At the PBE0@PBE level, AlBAs₂ (R3m) (+3% uniaxial strain along [0001], other dimensions held) shows a theoretical E_gap of 1.52 eV. At the DFT (LDA) level, Ca₂SnGeF₈ (P4mm) (at 4 GPa) shows a theoretical E_gap of 3.41 eV.